| crystal | space group | case | theory | remark | result |
|---|---|---|---|---|---|
| H2(a) + O(a) → OH(a) + H(a) on Mo(111) | - | - | harmonic transition-state theory on RPBE//rev-vdW-DF2 | - | log10(kf/s⁻¹) at 200 °C, per site at unit coverages 9.8; log10(kf/s⁻¹) at 300 °C, per site at unit coverages 10.3; log10(kf/s⁻¹) at 400 °C, per site at unit coverages 10.6; 300 °C reverse rate constant per site at unit coverages, log10(k/s⁻¹) 6.6 |
| unsaturated As bond with As, Ga and In back-bonds, one each, near the interface of Al2O3 on As-terminated In0.5Ga0.5As(001) | - | 1.4 Å into the In0.5Ga0.5As from interface 2, the lower As-terminated (001) face of In0.5Ga0.5As against Al2O3, total charge 0, reaction: among the atoms of As• + HF, a step that breaks As-H and forms As-H | LC-ωPBE | one path at one site in one model; a more direct path may be much lower; the dangling bond's spin starts on another atom; more than one step, with one saddle converged; not checked against measurements | TS energy referenced to the separated reactants, neutral dangling bond and gas-phase HF 1.22 eV |
| alpha-Al2O3 | R-3c | Fe on Al's site, charge 0, spin 5/2, about C3 symmetry, nucleus: Fe with 6 O at 1.92 to 2.07 Å, part of the defect and with the most spin | HSE06 | transition-metal guests' couplings missed their lab check; the orbital term is left out, and may be large | isotropic ⁵⁷Fe hyperfine coupling constant A_iso -20.5 MHz; anisotropic ⁵⁷Fe hyperfine coupling constant b (A∥ = a + 2b) -0.10 MHz |
| Si | Fd-3m | ordered substitutional alloy with As occupying 1/32 of the Si sites, neutral Si31As supercell, space group I-43m, uniaxial tension along [111], all other stress components relaxed | r²SCAN | run without spin, though a magnetic state lies lower at the highest stress | transverse strain perpendicular to the loading direction and to [1-10] at 15% tensile strain -1.7 %; transverse strain perpendicular to the loading direction and to [1-10] at 17.5% tensile strain -1.8 %; transverse strain perpendicular to the loading direction and to [1-10] at 18.2% tensile strain -1.8 %; transverse strain perpendicular to the loading direction and to [1-10] at 18.8% tensile strain -1.8 %; transverse strain perpendicular to the loading direction and to [1-10] at 19.4% tensile strain -1.8 %; transverse strain perpendicular to the loading direction and to [1-10] at 20% tensile strain -1.8 % |
| gaseous GeCl(NH2)3 | - | name: triaminochlorogermane | ωB97M-V without VV10//ωB97X-D3(BJ) | not checked against measurements | electronic contribution to the mean static polarizability 10.6 Å³ |
| SiCl4 adsorbed on Ru(0001) precovered with 1 ML H in fcc hollows | - | adsorbed as the whole molecule, 0.99 per square nanometre | vdW-DF2 | not checked against measurements | adsorption energy, negative when adsorption is favourable -0.37 eV |
| MgO | - | V_O-N_O pair, most favourable atomic arrangement for each defect charge | HSE06 | the supercell may bias an open shell's anisotropy; not checked against measurements | defect level E(0/-1) − Ev, hydrostatic strain with ΔV/V₀ = -1.5% 4.338 eV; defect level E(0/-1) − Ev, hydrostatic strain with ΔV/V₀ = +1.5% 4.296 eV; charge transition level ε(0/-1) relative to the VBM at -2% biaxial strain in the (001) plane, most favorable defect orientation 4.308 eV; charge transition level ε(0/-1) relative to the VBM at +2% biaxial strain in the (001) plane, most favorable defect orientation 4.247 eV; (0/-1) charge transition level above the VBM at -1% strain under uniaxial stress along [110], most favorable defect orientation 4.301 eV; (0/-1) charge transition level above the VBM at +1% strain under uniaxial stress along [110], most favorable defect orientation 4.264 eV |
| CsCl-type NiAl(110) / about 10 Å of melt-quenched Ta2N / CsCl-type NiAl(110) junction | - | mean over 3 small models, layers listed bottom up, close-packed rows aligned | r²SCAN | this method missed its lab check; a learned potential made the glass; the film is partly ordered | rigid work of separation at the weakest rigid cut 3.46 J/m²; relaxed W_sep at the weakest rigid cut 2.73 J/m² |
| amorphous indium-zinc oxide (1:2 In:Zn) | - | Zn atom (bonded to 4 O at 1.92 to 2.05 Å), quenched sample no. 1, free of defects | r²SCAN with semicore states | such values missed their lab check; a learned potential made the glass | ⁶⁷Zn quadrupole coupling C_Q (eQV_zz/h) 20.1 MHz |
| amorphous HfO2 with 6.7 OH per nm² | - | reaction [C4H10O3P]H* + Hf(MeCp)2Me(OMe) → [C4H10O3P]Hf(MeCp)2(OMe)* + CH4 (Hf(MeCp)2Me(OMe) = methoxo(methyl)bis(methylcyclopentadienyl)hafnium) at a full inhibitor layer of butylphosphonic acid (bound by BuPO3H2 + OH* → PC4H10O3* + H2O; 3.3 per nm²), 1.19 nm² cell, gas at 10 Pa | transition-state theory on ωB97M-V//r²SCAN+rVV10 | not checked against measurements; one patch of a glass that a learned potential made; with estimated vibrations | Arrhenius parameter Ea for the rate constant from the adsorbed state at 250 °C 1.02 eV; base-10 logarithm of the unimolecular rate constant from the adsorbed state in s⁻¹ at 250 °C 2.5; log10 of the reaction probability at 250 °C -7.1 |
| Mg-doped polar orthorhombic ZrO2 (Pca2₁) with Mg on 6.25% of cation sites and charge-compensating vacancies on 3.12% of O sites | - | film orientation (001), biaxial strain 0%, alloy model: one Zr30Mg2O62 SQS, domain state: single, tensor axes: 1 = long axis, 3 = P direction from the fluorite reference | PBEsol | not checked against measurements | elastic stiffness coefficient c44 (Voigt notation) 56 GPa; elastic stiffness coefficient c55 (Voigt notation) 61 GPa; elastic stiffness coefficient c66 (Voigt notation) 85 GPa |
| NH2/NH-terminated a-Si3N4 (4.3 NH2 nm⁻², 4.3 NH nm⁻²) | - | etch step (*N)2SiF2 + HF(g) + H2O(g) → (*N)SiF3 + *NH + H2O(g) (HF breaking the Si-N back bond, with H2O as the proton's relay; once the site has reacted with 1 HF), reacting Si: initial d(Si-F) = 1.59, 1.61 Å, d(Si-N) = 1.73, 1.75 Å, 1.73 Å bond broken, 1.16 nm² supercell | HSE06-D3(BJ)//r²SCAN+rVV10 with a CCSD(T) cluster correction | not checked against measurements; its edge-sharing tetrahedra may be unusually reactive; one patch of a glass that a learned potential made; one site of one small amorphous model; the surface is metastable, as it has a lower form | reaction energy from separated reactants to separated products -0.14 eV; energy of the adsorbed products relative to the separated reactants -0.64 eV |
| non-crystalline InGaZnO4 carrying 6.9 OH per nm² of surface | - | surface O atom (bonded to 2 Ga, and to Zn of the adsorbate; 1.2 Å below the adsorbate-free surface's top heavy atom) beside the adsorbed product of the step O-ZnEt* + H2O → O-Zn(OH)* + C2H6 (earlier: ZnEt2 binds at O-H and loses Et as C2H6), adsorbate coverage of 0.86 per nm² | r²SCAN+rVV10 | one small patch, and a learned potential made the glass; the surface is metastable, as it has a lower form; the product may have lower forms | d_min(O–Ga) 1.81 angstrom; largest bonded O–Ga distance 1.82 angstrom; distance from surface O to the bonded Zn atom of the adsorbate 2.03 angstrom |
| the gas-phase reaction SiF3(OH) → SiF2(OH) + F | - | - | ωB97M(2)//PBE0-D3(BJ) | - | BDE_298 677.7 kJ mol⁻¹ |
| short-circuited Al(111)/wurtzite Al0.67Sc0.33N(0001)/Al(111) capacitor | - | abrupt-interface single-domain slab with 16 cation planes, minority cations forming ordered zigzag chains, film lattice imposed in plane on fcc Al, polarization directed toward higher plane numbers | r²SCAN+rVV10 | not checked against measurements; an electrode reconstructed | out-of-plane polar displacement of cations relative to anions in cation layer 13 0.51 angstrom; out-of-plane polar displacement of cations relative to anions in cation layer 14 0.50 angstrom; out-of-plane polar displacement of cations relative to anions in cation layer 15 0.50 angstrom; out-of-plane polar displacement of cations relative to anions in cation layer 16 0.55 angstrom |
| gaseous ZnMe(hmds) | - | name: (bis(trimethylsilyl)amido)(methyl)zinc | ωB97M-V//ωB97X-D3(BJ) | not checked against measurements; the ion is at best metastable | AEA -0.13 eV; vertical detachment energy of the anion 1.01 eV |